First-principles data

With DD-PBE0 on HSE06 geometries, we obtain for a nickel-for-indium substitution (NiIn) in c-diindium trioxide (charge -1, spin 1, on the In site with 6 O at a mean 2.18 Å, about S6 symmetry, nucleus: In with 6 O at 2.15 to 2.23 Å, 3.3 Å from the atom with the most spin, mean of 6 alike) (remark: the isotropic part lacks core polarization) an isotropic ¹¹⁵In hyperfine coupling a of -11.3 MHz and an axial ¹¹⁵In hyperfine coupling b (A∥ = a + 2b) of -0.30 MHz.